glassy La$_2$Si$_2$O$_7$, reaction Si-O + HCl → Si-Cl + H-O of one molecule with one Si-O bond, at one 1.61 Å bond between the attacked Si (bonded to 4 O) and the leaving O (bonded to 1 Si and 2 La, at 99° and 109° to the bond), selected for its low transition state by PBE0-D3(BJ) on r2SCAN+rVV10 geometries (remark: a learned potential made the glass) -> calculated band gap at Γ of the host cell before the molecule is added 6.96 eV
glassy InGaZnO$_4$, reaction In-O + HBr → In-Br + H-O of one molecule with one In-O bond, for cleavage of one typical In–O bond of length 2.08 Å, In center bound to 6 O, departing O bound to 2 Ga and 2 In, angles at O of 104°, 122° and 131° to the bond by r2SCAN+rVV10 (remark: a learned potential made the glass) -> calculated band gap at Γ of the host cell before the molecule is added 1.43 eV